Calculated properties

formula & space group & case & functional & mean outward relaxation of the nearest neighbours around the defect [Å] & maximum atomic displacement in the host lattice [Å] \\
\hline
BiSbSeTe2 & P1 & neutral Bi vacancy (next to 1 Se and 5 Te), 30-atom cell & PBE+D3(BJ) & -0.061 & 0.452 \\